First-principles data

compound	case	theory	remark	shortest bond length Cl-W (to the surface) [Å]	longest bond length Cl-W (to the surface) [Å]	height above the adsorbate-free surface's top heavy atom [Å]
bare W(110) slab	Cl atom (bonded to 3 W of the surface) of the adsorbed product of the step MoO2Cl2 → MoO2Cl* + Cl*, adsorbed at a surface density of 0.88 × 10¹⁴ per cm²	r2SCAN+rVV10	the product may have lower forms	2.47	2.59	1.9